First-principles data

With DFT (PBE), we obtain for neutral antisite molybdenum on the tungsten sublattice (MoW) in hexagonal tungsten molybdenum carbide (W2MoC3) (P-6m2) (calculated in a cell of 24 atoms) a DOS near EF (about ±0.4 eV) of 0.189 states/eV per atom. With DFT-LDA, we obtain for tetragonal tin copper oxide (SnCuO2) (P4mm) (remark: doubtful) a DOS near EF (about ±0.4 eV) of 0.436 states/eV per atom. With rev-vdW-DF2, we obtain for a scandium-for-zirconium substitution (ScZr) in trigonal ZrNbS3Te (P3m1) (on 1 of 4 sublattice sites) a DOS near EF (about ±0.4 eV) of 0.652 states/eV per atom. With DFT (PBE), we obtain for a neutral C vacancy in Hf4C3N (Pm-3m) (32-atom cell) a DOS near EF (about ±0.4 eV) of 0.200 states/eV per atom. With rSCAN, we obtain for orthorhombic Li3Ag3Sn2 intermetallic (Pmmm) a DOS near EF (about ±0.4 eV) of 0.304 states/eV per atom. With RPBE, we obtain for a neutral Ni vacancy in Ni2Si (Fm-3m) (24-atom cell) (remark: doubtful) a DOS near EF (about ±0.4 eV) of 0.553 states/eV per atom. Calculations on trigonal niobium titanium carbide (Nb2TiC3) (P-3m1) with rev-vdW-DF2 yield a DOS near EF (about ±0.4 eV) of 0.339 states/eV per atom. With DFT (PBEsol), we obtain for a silver-for-platinum substitution (AgPt) (next to 8 Fe, 2 Ni and 2 Pt) in monoclinic Fe4CoPt2Ni intermetallic (Cm) (25% Ag doping) a DOS near EF (about ±0.4 eV) of 0.887 states/eV per atom, a spin polarisation in the vicinity of the Fermi level of -38.14 %, a net spin magnetization integrated over the cell of 26.69 Bohr magnetons and a highest spin moment of any atom of 2.783 Bohr magnetons. Calculations on a neutral Ni-on-Co antisite in CoNiSi2 (Pmm2) (32-atom cell) with MS2 yield a DOS near EF (about ±0.4 eV) of 0.241 states/eV per atom, a spin polarisation in the vicinity of the Fermi level of -21.13 %, a net spin magnetization integrated over the cell of 2.988 Bohr magnetons and a highest spin moment of any atom of 0.589 Bohr magnetons. With DFT (PBE), we obtain for a neutral vacancy on the carbon sublattice (VC) in inverse perovskite Sc3AlC (calculated in a cell of 40 atoms) a DOS near EF (about ±0.4 eV) of 0.373 states/eV per atom. Calculations on neutral antisite silver on the copper sublattice (AgCu) (next to 2 Ag, 7 Al and 3 Cu) in monoclinic AgCu4Al5 intermetallic (Cm) (calculated in a cell of 30 atoms) with DFT (PBE) yield a DOS near EF (about ±0.4 eV) of 0.199 states/eV per atom. Calculations on CsHg2 (Fd-3m) with MS2 (remark: doubtful) yield a DOS near EF (about ±0.4 eV) of 0.723 states/eV per atom. With SCAN, we obtain for an oxygen-for-carbon substitution (OC) in trigonal tantalum tungsten carbide (TaWC) (P3m1) (on 1 of 9 sublattice sites) a DOS near EF (about ±0.4 eV) of 0.379 states/eV per atom. Calculations on a neutral H interstitial in Pt2SSe2Te (Pm) (24-atom cell) with rev-vdW-DF2 yield a DOS near EF (about ±0.4 eV) of 0.313 states/eV per atom. Calculations on tetragonal titanium selenide (Ti5Se4) (I4/m) with r2SCAN meta-GGA yield a DOS near EF (about ±0.4 eV) of 0.706 states/eV per atom. With SCAN, we obtain for trigonal Ta6C2N (P312) a DOS near EF (about ±0.4 eV) of 0.313 states/eV per atom. With DFT (PBEsol), we obtain for a lead-for-zirconium substitution (PbZr) (next to 2 C and 4 N) in cubic Zr4CN3 (Pm-3m) (12.5% Pb doping) a DOS near EF (about ±0.4 eV) of 0.317 states/eV per atom. Calculations on a neutral interstitial hydrogen atom (H(i)) in tetragonal Be3Ni intermetallic (I4/mmm) (calculated in a cell of 36 atoms) with r2SCAN meta-GGA yield a DOS near EF (about ±0.4 eV) of 0.223 states/eV per atom. With BLYP, we obtain for alpha-zirconium monosilicide a DOS near EF (about ±0.4 eV) of 0.311 states/eV per atom. Calculations on a neutral vacancy on the titanium sublattice (VTi) in rhombohedral ZrTiNO (R3m) (calculated in a cell of 28 atoms) with r2SCAN meta-GGA yield a DOS near EF (about ±0.4 eV) of 0.346 states/eV per atom. Calculations on tetragonal Si5C (I-4m2) with GFN1-xTB (tight binding) yield a DOS near EF (about ±0.4 eV) of 0.131 states/eV per atom. With r2SCAN meta-GGA, we obtain for a neutral As vacancy (6-fold site) in WAs2 (C2/m) (36-atom cell) a DOS near EF (about ±0.4 eV) of 0.447 states/eV per atom. With DFT (PBE), we obtain for WMoSi2 (P-6m2) a DOS near EF (about ±0.4 eV) of 0.384 states/eV per atom. With AM05, we obtain for a neutral Pd interstitial in kotulskite (PdTe) (P63/mmc) (32-atom cell) a DOS near EF (about ±0.4 eV) of 0.503 states/eV per atom. Calculations on N substituting for O in CuO (P42/mmc) (25% N) with WC yield a DOS near EF (about ±0.4 eV) of 0.445 states/eV per atom. With DFT (PBE), we obtain for cubic LaAg intermetallic (Pm-3m) a DOS near EF (about ±0.4 eV) of 1.097 states/eV per atom. Calculations on an aluminum-for-carbon substitution (AlC) in tetragonal Ge3C (P-4m2) (on 1 of 8 sublattice sites) with GFN1-xTB (tight binding) yield a DOS near EF (about ±0.4 eV) of 0.136 states/eV per atom. Calculations on a neutral Al vacancy (next to 6 Al and 6 Cu) in Al2Cu (Cmcm) (36-atom cell) with DFT (PBEsol) yield a DOS near EF (about ±0.4 eV) of 0.346 states/eV per atom. With rev-vdW-DF2, we obtain for orthorhombic molybdenum rhenium sulfide (Mo3ReS8) (Pmm2) (remark: doubtful: the average over energy may be far from the value at the Fermi level itself, and can even change the other way) a DOS near EF (about ±0.4 eV) of 0.260 states/eV per atom. With optB88-vdW, we obtain for triclinic SnSi5C4Ge2 (P1) a DOS near EF (about ±0.4 eV) of 0.090 states/eV per atom. Calculations on rhombohedral scandium niobium carbide (ScNbC2) (R-3m) (-0.5% biaxial epitaxial strain on (0001), i.e. {111} referred to the cubic parent cell) with DFT (PBE) yield a DOS near EF (about ±0.4 eV) of 0.176 states/eV per atom. With DFT (PBEsol), we obtain for a neutral vacancy on the vanadium sublattice (v(V)) in orthorhombic vanadium tin oxide (VSnO4) (Cmmm) (calculated in a cell of 24 atoms) (remark: doubtful) a DOS near EF (about ±0.4 eV) of 0.334 states/eV per atom and a highest spin moment of any atom of 0.044 Bohr magnetons.